{"compound": "Mo2WRu3Ni6", "space_group": "C2/m", "method": "SevenNet-l3i5 (machine-learned potential)", "Voigt–Reuss–Hill shear modulus [GPa]": 71.42, "Young's modulus (Voigt–Reuss–Hill average) [GPa]": 195.1, "highest Gamma-point phonon wavenumber of the calculated cell [cm^-1]": 256.0, "mixing energy relative to WRuNi2 and MoRuNi2 in the P4/mmm structure [meV per atom]": 1.701, "Poisson's ratio (Voigt–Reuss–Hill average)": 0.366, "polycrystalline longitudinal sound velocity [km/s]": 5.512}
{"compound": "MgIn2Sc3Cu6", "space_group": "Immm", "method": "PET-OMat-S (machine-learned potential)", "Voigt–Reuss–Hill shear modulus [GPa]": 42.02, "Young's modulus (Voigt–Reuss–Hill average) [GPa]": 109.0, "highest Gamma-point phonon wavenumber of the calculated cell [cm^-1]": 282.8, "mixing energy relative to MgScCu2 and InScCu2 in the Fm-3m structure [meV per atom]": -4.509, "Poisson's ratio (Voigt–Reuss–Hill average)": 0.297, "polycrystalline longitudinal sound velocity [km/s]": 4.729}
{"compound": "LuScAs2O8", "space_group": "I-4m2", "method": "MACE-MPA-0 (machine-learned potential)", "Voigt–Reuss–Hill shear modulus [GPa]": 64.88, "Young's modulus (Voigt–Reuss–Hill average) [GPa]": 168.9, "C11 [GPa]": 232.1, "C12 [GPa]": 51.63, "C13 [GPa]": 102.6, "C33 [GPa]": 347.7}
{"compound": "chalcopyrite MgSiAs2", "method": "r²SCAN", "Voigt–Reuss–Hill shear modulus [GPa]": 32.62, "Young's modulus (Voigt–Reuss–Hill average) [GPa]": 84.09, "C11 [GPa]": 106.8, "C12 [GPa]": 46.21, "C13 [GPa]": 54.63, "C33 [GPa]": 77.66}